Simulation summary

compound, system, theory, remark, result
"hydroxylated wurtzite ZnO(0001), with 5.6 bridging OH per nm²", "Cl atom (bonded to Si; accepting an H bond from O) of intact adsorbed SiHCl3, coverage 0.92 per nm²", r²SCAN ΔSCF on r²SCAN+rVV10 geometries, "not checked against measurements; the slab has an unscreened polarization field; at best metastable, as a reacted form is lower; a bond of the surface opens", Cl 2p3/2 binding energy minus that of Cl bonded to Si in gaseous SiHCl3 -4.43 eV; initial-state term of ΔEB(Cl 2p3/2) relative to Cl attached to Si in SiHCl3 gas -2.96 eV; final-state component ΔE_final of the Cl 2p3/2 shift from Cl bonded to Si in SiHCl3 gas -1.47 eV
"OSiMe3- and OH-terminated amorphous SiO2 (2.1 and 2.1 per nm², respectively)", "Cl atom (bonded to Hf; Cl-Hf 2.40 Å; one of 2 alike) of intact adsorbed HfCl4, coverage 0.69 per nm²", r²SCAN ΔSCF on r²SCAN+rVV10 geometries, "not checked against measurements; one small patch, and a learned potential made the glass; the surface is metastable, as it has a lower form", Cl 2p3/2 binding energy minus that of Cl bonded to Hf in gaseous HfCl4 -2.99 eV; initial-state term of ΔEB(Cl 2p3/2) relative to Cl attached to Hf in HfCl4 gas -2.14 eV; final-state component ΔE_final of the Cl 2p3/2 shift from Cl bonded to Hf in HfCl4 gas -0.85 eV
clean (-111)-oriented monoclinic HfO2 surface, "Cl atom (bonded to Si; one of 3 alike) of intact adsorbed Si2Cl6, coverage 0.76 per nm²", PBEsol ΔSCF on r²SCAN+rVV10 geometries, "not checked against measurements; at best metastable, as a reacted form is lower", Cl 2p3/2 binding energy minus that of Cl bonded to Si in gaseous Si2Cl6 -1.69 eV